1. gaseous NCl, name: nitrogen monochloride: binary-encounter-Bethe (BEB) theory on Hartree-Fock orbitals with an ωB97M-V threshold (remark: not checked against measurements) total electron-impact ionization cross section at 100 eV 4.47 Å², total electron-impact ionization cross section at 200 eV 3.61 Å², total electron-impact ionization cross section at 500 eV 2.14 Å², total electron-impact ionization cross section at 1000 eV 1.30 Å²
2. monoclinic ZrO2 (space group P21/c), Al on Zr's site, charge -1: DFT (r2SCAN) distance from Al to O (the 4th nearest O) 2.05 Å, stretching force constant between Al and O (the 4th nearest O) -1.0 eV/Å², distance from Al to O (the 5th nearest O) 2.07 Å, stretching force constant between Al and O (the 5th nearest O) -1.7 eV/Å², distance from Al to O (the 6th nearest O) 2.10 Å, stretching force constant between Al and O (the 6th nearest O) -2.5 eV/Å²
3. CaSi2 (space group No. 166), N_i: PBEsol + defect scattering theory (remark: not checked against measurements) residual resistivity in the dilute limit (averaged over directions) 29.6 μΩ cm per at.%
4. wurtzite ZnO (space group No. 186), Sb_Zn, charge +3: DFT (r2SCAN) distance from Sb to O (the 3 nearest O) 1.91 Å, stretching force constant between Sb and O (the 3 nearest O) 21.5 eV/Å², distance from Sb to O (the 4th nearest O) 1.92 Å, stretching force constant between Sb and O (the 4th nearest O) 20.0 eV/Å²